Computed values

[r²SCAN+rVV10 + harmonic transition-state theory on rescaled r²SCAN geometries and vibrations] cubic Mo3Si (trimolybdenum silicide) (Pm-3n), interstitial helium diffusion, p(He) = 1 bar, dilute-solution approximation, compound formation neglected (remark: not checked against measurements): log10 of the permeability in atoms/(m s) (100 °C) = -64.1, log10 of the permeability in atoms/(m s) (400 °C) = -28.4, log10 of the permeability in atoms/(m s) (800 °C) = -11.8
[HSE06] HfO2 (Pca21), La on Hf's site next to interstitial H, charge +1, spin 1/2, about C1 symmetry, nucleus: La with 8 O at 2.25 to 2.91 Å and 1 H at 2.87 Å, part of the defect, 2.3 Å from the atom with the most spin (remark: a lower, rearranged state exists; the electron may be partly the host's own; the isotropic part lacks core polarization): principal ¹³⁹La hyperfine value (smallest in size) = 59.8 MHz, principal ¹³⁹La hyperfine value (middle in size) = 60.6 MHz, principal ¹³⁹La hyperfine value (largest in size) = 216 MHz
[RPBE] Ni at the (20-21)[1-210] symmetric tilt grain boundary in hcp Ru, 1.39 solute atoms/nm² (remark: the same calculation in r2SCAN missed its lab check): segregation energy from its most stable site in bulk Ru (negative if bound) (most stable site) = -0.37 eV
[optB88-vdW//rev-vdW-DF2] reaction Al(C2H5)(MeCp)* → Al(MeCp)* + C2H5* on Al-terminated D023-ZrAl3(110) (remark: this method puts whole depositions too far uphill): reaction energy (each species adsorbed separately) = -0.08 eV